| crystal | system | method | surface preparation energy (distortion to the adsorption geometry) [eV] | adsorbate preparation energy [eV] | interaction energy of adsorbate and substrate frozen in their adsorbed geometries [eV] | nonlocal dispersion component of E_ads [eV] |
|---|---|---|---|---|---|---|
| SiMe3Cl adsorbed on 4H-SiC(000-1), with one H on each top C atom | molecular adsorption, coverage 1.02 nm⁻² | r²SCAN+rVV10 | 0.00 | 0.00 | -0.34 | -0.29 |